First-principles data

isolated neutral Be–Se atom pair, lowest state identified, atoms colliding head-on, vs. initial relative kinetic energy / scalar-relativistic LDA (remark: not checked against measurements) / distance of closest approach at 1000 eV: 0.3182 angstrom / distance of closest approach at 3000 eV: 0.1902 angstrom
isolated neutral Na–Te atom pair, lowest state identified, atoms colliding head-on, vs. initial relative kinetic energy / scalar-relativistic Hartree-Fock (remark: not checked against measurements) / distance of closest approach at 1000 eV: 0.518 angstrom / distance of closest approach at 3000 eV: 0.3463 angstrom
isolated neutral He–Y atom pair, lowest state identified, atoms colliding head-on, vs. initial relative kinetic energy / scalar-relativistic r2SCAN (remark: not checked against measurements) / distance of closest approach at 1000 eV: 0.2525 angstrom / distance of closest approach at 3000 eV: 0.143 angstrom
isolated neutral Se–Ba atom pair, lowest state identified, atoms colliding head-on, vs. initial relative kinetic energy / scalar-relativistic ωB97M-V (remark: not checked against measurements) / distance of closest approach at 1 eV: 2.038 angstrom / distance of closest approach at 3 eV: 1.957 angstrom / distance of closest approach at 10 eV: 1.777 angstrom / distance of closest approach at 30 eV: 1.532 angstrom / distance of closest approach at 100 eV: 1.221 angstrom / distance of closest approach at 300 eV: 0.937 angstrom